First-principles data

crystal; system; functional; remark; shortest bond from adsorbate C to surface Si [Å]; C-H bond length within the adsorbate [Å]
CH3* on CH-precovered Si-terminated t-WSi2(112) (4.8 CH per nm²); lateral cell area: 1.24 nm²; rev-vdW-DF2; the surface itself rearranges; 1.90; 1.10